First-principles data

When methoxytrimethylsilane adsorbed on amorphous Al₂O₃ with 7.2 OH/nm² (1.11 nm² cell) is calculated with r2SCAN+rVV10 (remark: one patch of a glass that a learned potential made; the slab has a lower form), the shortest distance from the molecule's O to the surface's Al is 1.98 Å, the maximum relative elongation of the molecule's Si–O bonds on adsorption is 4 % and the sum of the Bader net atomic charges over the adsorbed molecule is 0.00 e.